DFT results

When Mn substituting for Cr in Cr2Ag2SbS6 [C2/m] (1 in 6) is calculated with TASK (remark: doubtful: the moment doesn't fit the electron count, so bands are partly filled on this k-mesh), the total spin moment ms of the cell is 16.41 Bohr magnetons and the maximum spin magnetic moment on a single atom is 4.045 Bohr magnetons. When a neutral vacancy on the Al sublattice (next to 1 N) in Al5NP4 [I-4, no. 82] (30 atoms per supercell) is calculated with DFT-PBEsol, the total spin moment ms of the cell is 0.999 Bohr magnetons and the maximum spin magnetic moment on a single atom is 0.165 Bohr magnetons. We ran DFT-r2SCAN on a neutral Zn vacancy (site 2 of 3) in MgZnSe2 [P3m1] (36-atom cell) (remark: doubtful: the moment doesn't fit the electron count, so bands are partly filled on this k-mesh) and found that its total spin moment ms of the cell is 1.75 Bohr magnetons and its maximum spin magnetic moment on a single atom is 0.314 Bohr magnetons. We ran DFT-PBEsol on a Cr-for-Mn substitution in LiMnO4 [Cmcm, no. 63] (16.7% Cr substitution) and found that its total spin moment ms of the cell is 0.998 Bohr magnetons and its maximum spin magnetic moment on a single atom is 0.306 Bohr magnetons. We ran DFT-PBEsol on an I-for-S substitution (site 1 of 2) in Zn3S2Te [P3m1, no. 156] (25% I substitution) (remark: doubtful) and found that its total spin moment ms of the cell is 0.439 Bohr magnetons and its maximum spin magnetic moment on a single atom is 0.090 Bohr magnetons. When Ga substituting for B (7-fold site) in FeB4 [P63/mmc] (1 in 32) is calculated with DFT-PBEsol (remark: doubtful), the total spin moment ms of the cell is 3.928 Bohr magnetons and the maximum spin magnetic moment on a single atom is 0.981 Bohr magnetons. We ran DFT-PBEsol on a Cd-for-Sc substitution (site 1 of 2) in Lu3ScO6 [R-3, no. 148] (1 in every 4 substituted) and found that its total spin moment ms of the cell is 1 Bohr magnetons and its maximum spin magnetic moment on a single atom is 0.088 Bohr magnetons. When a Te-for-Br substitution (6-fold site) in hexagonal Hg2NBr (1 in every 8 substituted) is calculated with MS-PBEl, the total spin moment ms of the cell is 1 Bohr magnetons and the maximum spin magnetic moment on a single atom is 0.380 Bohr magnetons. When a neutral vacancy on the K sublattice in rock salt KH (32 atoms per supercell) is calculated with DFT-PBEsol, the total spin moment ms of the cell is 0.998 Bohr magnetons and the maximum spin magnetic moment on a single atom is 0.042 Bohr magnetons. When a Pt-for-Ag substitution in Mo6CoAg [Pm-3, no. 200] (1 in every 4 substituted) is calculated with HSE12s (remark: doubtful), the total spin moment ms of the cell is 12.13 Bohr magnetons. When a Rh-for-Ge substitution in GeS2 [P4_2/nmc, no. 137] (1 in every 8 substituted) is calculated with SOGGA11 (remark: doubtful: the moment doesn't fit the electron count, so bands are partly filled on this k-mesh), the total spin moment ms of the cell is 0.763 Bohr magnetons and the maximum spin magnetic moment on a single atom is 0.260 Bohr magnetons. When a neutral vacancy on the F sublattice (site 1 of 2) in LiH2AsOF6 [Imma, no. 74] (44 atoms per supercell) is calculated with AM05, the total spin moment ms of the cell is 1 Bohr magnetons. When a neutral Zr-on-Na antisite in Na2ZrF6 [P-31m, no. 162] (27 atoms per supercell) is calculated with DFT-PBEsol, the total spin moment ms of the cell is 3 Bohr magnetons and the maximum spin magnetic moment on a single atom is 0.899 Bohr magnetons. We ran GAM on a Mo-for-Ga substitution in 3R-CuGaO2 (25% Mo substitution) and found that its total spin moment ms of the cell is 3 Bohr magnetons and its maximum spin magnetic moment on a single atom is 2.570 Bohr magnetons. We ran r²SCAN+rVV10 on a neutral vacancy on the In sublattice (site 2 of 2) in MnIn2GeO6 [R3, no. 146] (40 atoms per supercell) and found that its total spin moment ms of the cell is 17 Bohr magnetons and its maximum spin magnetic moment on a single atom is 4.310 Bohr magnetons. We ran r²SCAN+rVV10 on a Fe-for-Mo substitution (site 3 of 4) in ordered W0.2Mo0.8S1.6Se0.4 [Cm, no. 8] (1 in every 12 substituted) and found that its total spin moment ms of the cell is 2 Bohr magnetons and its maximum spin magnetic moment on a single atom is 2.006 Bohr magnetons.